Calculated properties

Compound  Symmetry  Theory  Result
cubic TiMnCoSi  F-43m, cubic  r²SCAN shifted to the HSE06 gap  n(0) 4.50; ε<sub>inf</sub> 20.3; 589 nm refractive index 5.77; photon energy at which the direct absorption coefficient reaches 1 μm⁻¹ 1.76 eV; computed offset of the absorption onset above the band gap 0.23 eV; photon energy at which the direct absorption coefficient reaches 10 μm⁻¹ 2.15 eV
orthorhombic Cs<sub>3</sub>Pb<sub>2</sub>Br<sub>3</sub>Cl<sub>4</sub>  Immm, orthorhombic  r²SCAN+rVV10 shifted to the HSE06 gap  n(0) 1.90; ε<sub>inf</sub> 3.59; 589 nm refractive index 2.00; static electronic birefringence 0.094; birefringence at 589 nm 0.159; Abbe coefficient 9.0